Within HISS, CoCu in R-3m, #166 is found to have a largest spin moment on one atom of 1.886 μB.